First-principles data

harmonic transition-state theory on RPBE//rev-vdW-DF2 run on conversion of adsorbed 1,3-cyclohexadiene into cyclo[CH2CHCHCHCHCH]* and H* on Ru(0001) precovered with 5.9 Cl/nm², 1.02 nm² cell, chd: 1,3-cyclohexadiene (remark: any barrier to entering the layer is left out) finished: log10 of the reactive sticking coefficient at 300 °C, neglecting site blocking by the layer = -16.7
optB88-vdW//rev-vdW-DF2 run on Cu(acac)2* ⟶ Cu(acac)* + acac* over Al-terminated θ-CuAl2(001) at a precoverage of 1.6 CH3CH(CH2)CH3 nm⁻², 1.83 nm² cell, acac: acetylacetonate (remark: the same calculation in rev-vdW-DF2 missed its lab check on clean surfaces' barriers; the surface itself rearranges; counts from the reactant's rearranged layer) finished: ETS relative to the gas-phase reactant = -5.36 eV
HSE run on bixbyite In2O3 (Ia-3), Mo on In's site, charge +2, spin 1/2, on the In site with 6 O at a mean 2.19 Å, about C2 symmetry, nucleus: In with 6 O at 2.10 to 2.44 Å, 3.44 Å from the atom with the most spin, mean of 2 alike finished: indium-115 quadrupole coupling constant eQV_zz/h = -91.5 MHz, η_EFG = 0.73, site spin magnetisation (Voronoi-cell integration) = 0.001 electrons, PAW-sphere s spin population of the atom = 0.001 electrons
r²SCAN run on Ga-Zn-O in the amorphous phase (Ga:Zn at. ratio 1:5), Zn atom (bonded to 4 O; 3.22 Å from the defect) at an O vacancy (charge 0; the missing O was bonded to 1 Ga and 2 Zn; nearest metals Zn at 1.6 Å, Zn at 1.6 Å, Ga at 2.4 Å, Zn at 2.7 Å and Zn at 2.8 Å) (remark: such values missed their lab check; a learned potential made the glass; the sign means little, as η is near 1) finished: ⁶⁷Zn quadrupole coupling constant (C_Q) = 8.7 MHz, quadrupolar asymmetry = 0.92